Computed values

Within PBE0-D3(BJ)//ωB97X-D3(BJ), the EI fragmentation SnF4(OH2) + e⁻ → [H2O]⁺ + SnF4 + 2e⁻ (gas phase) (remark: not checked against measurements) is found to have a thermodynamic threshold energy at 0 K of 13.08 eV.

Within r2SCAN-D4//ωB97X-D3(BJ), the gas-phase dissociative ionization e⁻ + CoCl2(NHMe2) → CoCl(NHMe2) + Cl⁺ + 2 e⁻ (remark: not checked against measurements) is found to have a thermodynamic threshold energy at 0 K of 16.80 eV.

Within ωB97M-V//ωB97X-D3(BJ), the gas-phase DEA channel SiCl3(OCH2CF3) + e⁻ → SiCl3 + OCH2CF3⁻ (remark: not checked against measurements) is found to have a thermodynamic threshold energy at 0 K of 2.58 eV.

the gas-phase dissociative electron attachment e⁻ + SiCp → Si⁻ + Cp was studied in CCSD(T)//ωB97X-D3(BJ) (remark: not checked against measurements), where its thermodynamic threshold energy at 0 K equals 1.59 eV.

the gas-phase electron-impact dissociative ionization AlH(NCO) + e⁻ → H⁺ + Al(NCO) + 2e⁻ was studied in ωB97M-V//ωB97X-D3(BJ) (remark: not checked against measurements), where its thermodynamic threshold energy at 0 K equals 14.86 eV.

the gas-phase dissociative ionization e⁻ + Ru(O2CH) → Ru + O2CH⁺ (rearranged) + 2 e⁻ was studied in B2GP-PLYP-D3(BJ)//ωB97X-D3(BJ) (remark: not checked against measurements; an atom's spin-orbit lowering may be too small), where its thermodynamic threshold energy at 0 K equals 11.24 eV.

Within CCSD(T)//ωB97X-D3(BJ), the gas-phase dissociative electron attachment e⁻ + WO(OMe) → W(OMe) + O⁻ (remark: not checked against measurements; a ground state's spin is unsure) is found to have a thermodynamic threshold energy at 0 K of 6.29 eV.

Within B2GP-PLYP-D3(BJ)//ωB97X-D3(BJ), the electron-induced dipolar dissociation of gaseous WCl3(OH) into Cl⁻ and WCl2(OH)⁺ (remark: not checked against measurements; a ground state's spin is unsure) is found to have a thermodynamic threshold energy at 0 K of 7.89 eV.

the gas-phase dissociative electron attachment e⁻ + Fe(dmbd) → Fe⁻ + dmbd (dmbd: 2,3-dimethylbutadiene) was studied in ωB97M-V//ωB97X-D3(BJ) (remark: not checked against measurements), where its thermodynamic threshold energy at 0 K equals 0.55 eV.

Within r2SCAN-D4//ωB97X-D3(BJ), the electron-induced dipolar dissociation of gaseous POBr into O⁻ and PBr⁺ (remark: not checked against measurements) is found to have a thermodynamic threshold energy at 0 K of 13.97 eV.

the gas-phase dissociative electron attachment e⁻ + n-C3F7 → C2F5 + CF2⁻ (parent molecule: heptafluoropropyl radical) was studied in B2GP-PLYP-D3(BJ)//ωB97X-D3(BJ) (remark: not checked against measurements), where its thermodynamic threshold energy at 0 K equals 2.05 eV.

Within r2SCAN-D4//ωB97X-D3(BJ), the gas-phase dissociative ionization e⁻ + InMe2(OtBu) → InMe2⁺ + OtBu + 2 e⁻ (remark: not checked against measurements) is found to have a thermodynamic threshold energy at 0 K of 9.16 eV.

Within r2SCAN-D4//ωB97X-D3(BJ), the gas-phase dissociative electron attachment e⁻ + TaO(NH2)2 → Ta(NH2)2 + O⁻ (remark: not checked against measurements) is found to have a thermodynamic threshold energy at 0 K of 7.01 eV.

Within PBE0-D3(BJ)//ωB97X-D3(BJ), the gas-phase dissociative ionization e⁻ + WCp(CO)(NO) → W(CO)(NO)⁺ + Cp + 2 e⁻ (remark: not checked against measurements; the double hybrid and the other functionals disagree; a ground state's spin is unsure) is found to have a thermodynamic threshold energy at 0 K of 12.40 eV.

the gas-phase ion-pair formation e⁻ + SnF4(NHMe2) → SnF4⁻ + HNMe2⁺ + e⁻ was studied in r2SCAN-D4//ωB97X-D3(BJ) (remark: not checked against measurements), where its thermodynamic threshold energy at 0 K equals 6.89 eV.

Within B2GP-PLYP-D3(BJ)//ωB97X-D3(BJ), the electron-attachment-induced fragmentation of vapor-phase SiCl2(NH2) into SiCl(NH2)⁻ and neutral Cl (remark: not checked against measurements) is found to have a thermodynamic threshold energy at 0 K of 2.55 eV.